DFT results

Compound, Symmetry, Case, Method, Result
monoclinic Cd₉TeSe₈, "Cm, #8", close dopant pair, SevenNet-l3i5 (machine-learned potential), pair association energy (negative favors association) 0.003 eV
orthorhombic HfZrO₄, "Pban, #50", -, GGA-PBE, E_f -3.47 eV atom⁻¹
rutile MgF₂, -, "Au_{Mg}, doped at 1 in 8, biaxially strained by +1.5% in the (001) plane", GGA-PBE, lattice parameter a 4.754 Å; unit-cell edge length c 3.173 Å; mean dopant–neighbour distance over the 6 closest atoms 2.267 Å; ΔV/V (per-atom volumes) 3.756 %
TaMoTe₄, -, two-dimensional (2D) nanosheet, WC, workfunction 5.06 eV